Calculated properties

According to r²SCAN+U, Li$_4$Ni$_2$OF$_7$ (space group Cm) has a m$_h$* along b of 1.7 m0 and a valence-band hole effective mass at an angle of 21° to the reciprocal axis c* of 8.0 m0.
At the r²SCAN+U level, NiFeSi2O6 (space group C2/c) shows a hole effective mass along the c axis of 35 m0.
According to r²SCAN+U+rVV10, K$_2$MnI$_2$Cl$_2$ (space group C2/m) has a m$_h$* along b of 1.5 m0, a hole eff. mass (14° from c) of 4.0 m0 and a m$_h$ at 14° to the (100) plane normal of 14 m0.
According to r2SCAN, CaZrO3 (space group R-3) has a hole effective mass in the ab plane of 4.0 m0 and a hole effective mass along the c axis of 6.4 m0.
At the r2SCAN level, Na3H2At (space group I4/mmm) shows a hole effective mass in the ab plane of 2.9 m0 and a hole effective mass along the c axis of 0.52 m0.
According to r²SCAN+U, ZnCo(PO$_4$)(OH) (space group P$\bar{1}$) has a m$_h$* along b of 3.2 m0.
According to r²SCAN+rVV10, Rb$_3$Ce$_3$ZrS$_8$ (space group R$\bar{3}$m) has a hole effective mass in the ab plane of 48 m0.
At the r²SCAN+rVV10 level, RbNaAgAs (space group P2$_1$/m) shows a m$_h$* along b of 0.70 m0, a valence-band hole effective mass at an angle of 7° to the reciprocal axis c* of 1.7 m0 and an effective hole mass along a direction 7° from the a axis of 1.7 m0.
According to r²SCAN+U, LiWO$_3$ (space group C2/m) has a hole mass m$_h$ at 7 degrees from [101] of 1.5 m0, a m$_h$* along b of 1.9 m0 and a hole mass m$_h$ at 3 degrees from [10$\bar{1}$] of 8.3 m0.
According to r2SCAN, CuNbS2 (space group P63/mmc) has a hole effective mass in the ab plane of 0.45 m0 and a hole effective mass along the c axis of 12 m0.
According to r²SCAN+U, Ba$_2$Y$_2$Mn$_4$O$_{11}$ (space group Cmmm) has an effective mass of holes in the a direction of 0.31 m0 and a hole effective mass along the c axis of 2.4 m0.
According to r2SCAN, Na$_2$SeO$_4$ (disodium selenate) (space group Cmcm) has an effective mass of holes in the a direction of 2.4 m0, a hole effective mass along the c axis of 3.9 m0 and a m$_h$* along b of 7.8 m0.
According to r2SCAN, Cu2ZnSiS4 (space group Pmn21) has an effective mass of holes in the a direction of 0.56 m0, a hole effective mass along the c axis of 2.0 m0 and a m$_h$* along b of 3.0 m0.
According to r2SCAN, RbAg$_2$F$_3$ (space group Pmmn) has a hole effective mass along the c axis of 0.83 m0, a m$_h$* along b of 10 m0 and an effective mass of holes in the a direction of 15 m0.
According to r2SCAN, Li$_3$GeF$_7$ (space group Cm) has a [101] hole mass of 29 m0.
At the r2SCAN level, RbBa$_2$(N$_3$)$_5$ (space group P2/c) shows a m$_h$* along b of 4.2 m0, a valence-band hole effective mass at an angle of 6° to the reciprocal axis c* of 9.9 m0 and an effective hole mass along a direction 6° from the a axis of 19 m0.